Calculated properties

At the optB88-vdW level, thallium astatide (space group Fm-3m) shows a theoretical lowest direct bandgap of 1.671 eV.
According to r2SCAN+D4, ordered Sr2AsCl0.5Br0.5 (space group P2/m) (+1% biaxial strain parallel to (100)) has a theoretical lowest direct bandgap of 1.764 eV.
At the DD-r2SCANH level, KIrSe2 (space group R-3m) shows a theoretical lowest direct bandgap of 1.976 eV.
According to PBEsol+D3(BJ), zinc telluride (-0.8% [111] uniaxial strain) has a theoretical lowest direct bandgap of 1.415 eV. Experiment gives unstrained ZnTe (sphalerite, F-43m) a band gap of 2.2 eV.
According to PBE0-1/3, B2PAs (space group I-42d) (+0.8% biaxial strain parallel to (100)) has a theoretical lowest direct bandgap of 3.222 eV.
At the HSE03 level, Fr2AgGaF6 (space group Fm-3m) (+0.75% biaxial strain parallel to (111)) shows a theoretical lowest direct bandgap of 4.567 eV, a strain energy Es of 0.413 meV per atom and a mean in-plane normal stress in the tension-positive convention of 0.486 GPa.
According to GGA-PBEsol, barium orthostannate (space group P21/m) (pressure: 4 GPa) has a theoretical lowest direct bandgap of 2.928 eV.
According to HSE, Cd2SiS4 (space group I-42m) has a theoretical lowest direct bandgap of 3.664 eV.